DFT results

[r2SCAN] Ca3Au4Bi (space group R-3m): N(EF) with SOC = 0.40 per eV per atom
[r2SCAN] Ru5Pt (space group P-62m): N(EF) with SOC = 0.75 per eV per atom, cohesive energy with SOC = 5.94 eV atom⁻¹
[r2SCAN] Hf2RhCu (space group P4/mmm): N(EF) with SOC = 0.97 per eV per atom, cohesive energy with SOC = 5.80 eV atom⁻¹
[r2SCAN] Sr5Au2Ge2 (space group Cmce): N(EF) with SOC = 0.61 per eV per atom
[r2SCAN] Ir7Zn5B3 (space group Pmma): N(EF) with SOC = 0.29 per eV per atom, cohesive energy with SOC = 5.01 eV atom⁻¹
[r2SCAN] Zr12In3Sb (space group Pmmm): N(EF) with SOC = 0.97 per eV per atom
[r2SCAN] HfNb2B6 (space group P6/mmm): N(EF) with SOC = 0.25 per eV per atom, cohesive energy with SOC = 7.07 eV atom⁻¹
[r2SCAN] Cr2MnPt9 (space group P4/mmm): N(EF) with SOC = 0.98 per eV per atom, cohesive energy with SOC = 5.09 eV atom⁻¹
[r2SCAN] BaPt2Sn2 (space group P21/m): N(EF) with SOC = 0.43 per eV per atom
[r2SCAN] Sr3Au2In7 (space group R-3m): N(EF) with SOC = 0.41 per eV per atom
[r2SCAN] ScRhPdSb (space group F-43m): N(EF) with SOC = 0.51 per eV per atom
[r2SCAN] Li2Nb2OsIrGa2 (space group P-4m2): N(EF) with SOC = 0.54 per eV per atom